Calculated properties

[r²SCAN] Cu2Ca2K3 in No. 187: phonon-limited resistivity along the most conductive direction at room temperature = 6.10 μΩ·cm, ratio of the largest to the smallest principal resistivity = 1.36, phonon contribution to the resistivity at 77 K (Ziman formula, r2SCAN meta-GGA) = 1.31 μΩ·cm, phonon-limited (1/ρ)(dρ/dT) at room temperature from r2SCAN = 0.35 % per K, r2SCAN Drude scattering time τ at room temperature = 42.2 fs, Drude plasma frequency calculated with r2SCAN = 4.16 eV
[r²SCAN] Zn3Ni3Li4 in No. 160: cell volume per atom = 12.1 A^3/atom
[r²SCAN] SnAl2InLa2 in No. 44: E_form = -0.65 eV atom⁻¹
[r2SCAN+rVV10] ZrSb in No. 63: highest plasma frequency ωp in any direction = 2.27 eV, plasma frequency anisotropy ωp,max/ωp,mid = 1.1
[r2SCAN, from the optical spectrum] Al2Cu4Pt in No. 12: conduction-electron plasma energy = 6.99 eV
[r2SCAN+rVV10] PtIr2ThB2 in No. 65: E_form = -0.69 eV atom⁻¹
[r²SCAN] vacancy-ordered double perovskite PdK2Cl6: highest hole effective mass in any crystal direction = 1.907 m₀, splitting between the top two valence bands at the VBM = 0.00 eV, highest conduction- or valence-band effective mass m* in any direction = 1.91 m₀, DOS effective mass (electron or hole, whichever is larger) = 7.56 m₀
[r2SCAN+rVV10] CuNaS in No. 62: E_form = -0.77 eV atom⁻¹
[PBEsol] Al6Zn3Ni2Ba in No. 191: mass density = 4.90 g/cc, density of states at the Fermi level = 0.27 per eV per atom
[r2SCAN+rVV10] Cs2GeTeS2 in No. 12: maximum Brillouin figure of merit n⁷p²/(ρv) = 1094.4 10⁻⁹ m² s/kg, pressure dependence of the mean index of refraction d⟨n⟩/dP = 69.32 10⁻³ per GPa, stress-optical constant C_max = 121.7 per TPa, maximum acousto-optic figure of merit M2 for longitudinal waves = 408.4 10⁻¹⁵ s³/kg
[r²SCAN] Ru2BaP2 in No. 139: phonon-limited resistivity along the most conductive direction at room temperature = 18.32 μΩ·cm, ratio of the largest to the smallest principal resistivity = 1.65, phonon contribution to the resistivity at 77 K (Ziman formula, r2SCAN meta-GGA) = 2.85 μΩ·cm, phonon-limited (1/ρ)(dρ/dT) at room temperature from r2SCAN = 0.39 % per K, r2SCAN Drude scattering time τ at room temperature = 20.7 fs, Drude plasma frequency calculated with r2SCAN = 3.35 eV
[a symmetry test for piezoelectricity] AgNaBr2 in No. 59: maximum shear-mode piezoelectric charge coefficient = 0.0 pC/N